Simulation summary

## OH-terminated α-cristobalite SiO$_2$(101) with 4.9 single Si-OH groups per nm², loss peak (mostly the O-H stretch of weakly hydrogen-bonded OH bonded to Si; the lower in wavenumber of 2 such) in the infrared difference spectrum (after less before, reacting groups only, field normal to the surface, 20 cm-1 line width) of the step O-H* + HfCp(NMe2)3 → O-Hf(C5H5)(NMe2)2* + HNMe2, 1.6 nm² supercell
r2SCAN+rVV10 results
remark: not checked against measurements; the product may have lower forms
decrease in IR intensity per cell (single-line equivalent, matched by peak height): 36 km/mol

## Sc-doped polar orthorhombic ZrO$_2$ (Pca2₁) with Sc on 12.5% of cation sites and charge-compensating vacancies on 3.12% of O sites, (001) thin film, 0% epitaxial strain, one Zr$_{28}$Sc$_4$O$_{62}$ SQS supercell, lowest unconstrained path found for ferroelectric switching of 32 f.u.
DFT-r2SCAN results
remark: not checked against measurements
activation barrier for ferroelectric switching: 12.5 meV per formula unit

## vacuum-separated ZrO$_2$ (211) slab containing 5 cation planes and constructed from the antipolar orthorhombic structure (space group Pbca), indexed with a = 10.1 Å, b = 5.3 Å, c = 5.1 Å, 4 × (O → NH) per 91 Å² on each surface
one-shot HSE06 on r2SCAN+rVV10 orbitals and geometries results
remark: not checked against measurements; sensitive to the arrangement of H
ΔIP vs. bare film (bulk VBM reference, mean of both surfaces): -0.88 eV

## anatase TiO$_2$(001) hydroxylated to 4.7 terminal OH groups/nm², C atom (bonded to 2 H and 2 C; one of 2 alike) of intact adsorbed BuNH2, θ = 0.78 nm⁻²
r2SCAN ΔSCF on r2SCAN+rVV10 geometries results
remark: not checked against measurements; the real surface's full reconstruction is left out; at best metastable, as a reacted form is lower
core-level C 1s binding-energy shift (relative to C bonded to 2 H and 2 C in gaseous BuNH2, a mean over 2 such atoms): -0.03 eV
initial-state part of the C 1s shift (relative to C bonded to 2 H and 2 C in gaseous BuNH2, a mean over 2 such atoms): 0.85 eV
final-state (screening) part of the C 1s shift (relative to C bonded to 2 H and 2 C in gaseous BuNH2, a mean over 2 such atoms): -0.88 eV

## unmodified molybdenum (110), ordered monolayer of the alcohol C10H5F17O (R-OH → RO* + ½ H2, R = 1H,1H,2H,2H-perfluorodecyl), areal density 3.58 nm⁻², 1-molecule supercell
rev-vdW-DF2 results
remark: not checked against measurements
SAM formation energy per molecule vs the unfunctionalized surface and gas-phase precursor (negative if exothermic): -2.36 eV
area-normalized reaction energy with respect to the uncoated substrate and the vapor (negative values favorable): -8.4 eV/nm²
φ (uncoated substrate): 4.86 eV

## zinc-blende AlAs [F-43m], Te on As's site next to a vacancy of Al, in its lowest form at each charge
DD-r2SCAN results
remark: the spin is unsure; not checked against measurements
P$_{min}$ (q = 0), lowest principal value of the elastic dipole tensor P$_{ij}$ (P > 0 for expansion): 0.1 eV
intermediate eigenvalue of the elastic dipole tensor in charge state 0 (positive for lattice expansion): 0.3 eV
largest principal value of the elastic dipole tensor in charge state 0 (positive for lattice expansion): 3.9 eV

## T-phase (P4mm) PbZr$_{0.5}$Ti$_{0.5}$O$_3$ (001) layer between two grounded Cr (001) contacts, 16 cation planes thick, ending in (Zr,Ti)O2 below and PbO above, ordered alloy, bcc Cr strained to fit the film, abrupt single-domain model
PBEsol on r2SCAN+rVV10 geometries results
remark: not checked against measurements; sensitive to spin; a band edge may be pinned at the Fermi level; carriers spilled into the film in r2SCAN+rVV10, so barriers and fields reflect a pinned band edge, not the interface; electrons in the film probably pin an interface's barrier
Φ$_{Bn}$(P↑) − Φ$_{Bn}$(P↓), averaged over both interfaces: 0.27 eV

## W-N cleavage by F⁻(aq) in WO$_2$(OH)-NHWO$_2$OH (oxidized W nitride surface, cluster model), 3 additional explicit water molecules, 1 M etchant, pathway in which the metal first binds the incoming group
ωB97M-V/SMD//B3LYP-D4 results
remark: this method missed its lab check; the metal has fewer neighbors than in many solids, so may react far more easily than its film; the metal may hold too few waters; ωB97M-V's barriers on metals are below measured ones; forms with a further bridge, which can be much lower, were left out
electronic part (gas phase) of the Gibbs activation barrier at 25 °C: 14.8 kJ mol⁻¹
continuum solvation contribution to the Gibbs energy of activation at 25 °C: 22.1 kJ mol⁻¹
zero-point correction to the Gibbs free energy barrier at 25 °C: -3.5 kJ mol⁻¹
thermal enthalpy component of the free energy barrier at 25 °C: -1.8 kJ mol⁻¹
entropic component of the activation free energy (−TΔS, 25 °C): 2.3 kJ mol⁻¹

## a-GaZnO (Ga:Zn = 1:1), O atom (neighbours Ga at 1.84 Å (which has 4 O), Zn at 1.98 Å (4 O), Zn at 2.04 Å (4 O), Zn at 2.21 Å (4 O)), defect-free quenched configuration #1, spectral broadening 1 eV, measured ZnO peak used as the energy calibration standard
r2SCAN with a full core hole results
remark: such values missed their lab check; a learned potential made the glass
oxygen K-edge XAS onset (0.25 Mb cross-section threshold): 532.57 eV
O K-edge XAS centroid (528–548 eV): 538.56 eV
O K-edge XAS peak position (1st of 2 peaks): 534.6 eV
O K-edge photoabsorption peak location (no. 2 of 2): 544.9 eV

## the reactant complex of the gas-phase protolysis Pt(CH3)2(cod) + HBr → Pt(CH3)(cod)Br + CH4, singlet; cod: 1,5-cyclooctadiene
PW6B95-D3(BJ)//ωB97X-D3(BJ) results
remark: not checked against measurements
298 K enthalpy referenced to the isolated reactants: -29.9 kJ mol⁻¹

## zinc-blende GaSb [F-43m], H on Sb's site, neutral, H relaxed off the site, like an interstitial beside a vacancy, 1e20 defects/cm³
PBEsol (partly with r2SCAN force constants) + T-matrix and Boltzmann transport results
remark: the same calculation in r2SCAN missed its lab check; from a small supercell, whose images affect the defect strongly; the host's gap nearly or wholly closes in this functional; rough, as an atom is too loosely held to be harmonic
LTC at 300 K with a 20 nm boundary MFP: 2.33 W/m-K
LTC at 300 K with a 100 nm boundary MFP: 3.37 W/m-K
LTC at 300 K with a 1000 nm boundary MFP: 4.55 W/m-K

## a-InGaO (In:Ga = 1:2), O atom (bonded to 1 In and 2 Ga; 2.43 Å from the defect) at an O vacancy holding one H (charge +1; as H on metal; the missing O was bonded to 1 In and 3 Ga; nearest metals Ga at 1.9 Å, Ga at 1.9 Å, Ga at 2.2 Å, In at 2.3 Å and Ga at 3.4 Å)
DFT-r2SCAN results
remark: not checked against measurements; a learned potential made the glass; without the cell's charged background, about 0.2 eV higher per unit of positive charge; with the core hole its sign may differ
initial-state O 1s core-level binding energy shift relative to the O average in the defect-free film: 0.52 eV
initial-state chemical shift of the O 1s XPS binding energy from the same atom's defect-free value: 0.43 eV

## wurtzite zinc(II) oxide [P6$_3$mc, hexagonal], oxygen vacancy neighboring the zinc vacancy, total magnetic moment 1 μB for q = +1 and 0 μB for q = 0
DFT-HSE06 results
remark: such values missed their lab check
lattice relaxation energy in charge state +1, starting from the relaxed structure of charge state 0: 0.54 eV
dimensionless Huang–Rhys coupling constant S for the defect relaxing in charge state +1 from its charge 0 geometry: 17
effective phonon energy ħΩ in charge state +1, along the +1/0 configuration coordinate: 23 meV
lattice relaxation energy in charge state 0, starting from the relaxed structure of charge state +1: 0.87 eV
dimensionless Huang–Rhys coupling constant S for the defect relaxing in charge state 0 from its charge +1 geometry: 25
effective phonon energy ħΩ in charge state 0, along the +1/0 configuration coordinate: 29 meV

## F_i near the SiO$_2$/Si(001) interface in model 2, depth 1.3 Å in Si (interface 1), bonded to 2 Si in charge state +1 and to 1 Si in charge state -1
DFT-HSE06 results
remark: one site in one model; a metastable level; includes a wider rearrangement of the stack; the defect moves or rebonds away from this site; this method missed its lab check; includes rebonding
optical (vertical) transition level ε$_{opt}$(0→+1) above the valence band edge of Si: -0.08 eV
E(q = +1, geometry of q = 0) − E(q = +1, relaxed geometry): 0.76 eV
offset ΔQ of the potential energy minima in the configuration coordinate diagram, +1/0: 13.6 amu^½ Å

## the aqueous cleavage of the Si-Ge bond of Si(GeH3)(OH)2-GeH3 (a cluster model of SiGe) by HF, no further explicit waters, etchant at 1 mol/L, direct path with no adduct
ωB97M-V/C-PCM//B3LYP-D4 results
remark: this method missed its lab check; the change with temperature is unreliable; ωB97M-V's barriers for Ge and SiGe are far above those from measured etch rates
common logarithm of the transition-state theory (TST) rate per bond per second in 1 molar etchant at 80 °C: -12.3

## periclase (magnesia), lead dopant on a magnesium site, charge +1, spin 1/2, about Oh symmetry, nucleus: Pb with 6 O at 2.24 Å, part of the defect and with the most spin
DD-PBE0 on HSE06 geometries results
net unpaired spin inside the atomic Voronoi polyhedron: 0.302 electrons